Compound	Symmetry	System	Functional	Result
Co5Ni2Al7	P-1	neutral Al-on-Co antisite (site 1 of 3), 28-atom cell	DFT (r2SCAN)	mean density of states in a window of roughly ±0.4 eV centred on EF 0.310 states/eV per atom; spin polarization near EF 18.70 %; net magnetic moment of the simulation cell (spin only) 6.318 Bohr magnetons; maximum local spin moment 0.889 Bohr magnetons
Ba2Mg3Si4	P-1	Al substituting for Si (site 2 of 4), 1 in 16	r²SCAN+SOC	mean density of states in a window of roughly ±0.4 eV centred on EF 0.230 states/eV per atom
TaW	P4/nmm	Sc substituting for Ta, 1 in 16	hybrid DFT (HSE06)	mean density of states in a window of roughly ±0.4 eV centred on EF 0.627 states/eV per atom
monoclinic MgSnSi2O6	C2/c	-	hybrid DFT (HSE06)	formation enthalpy -2.51 eV/atom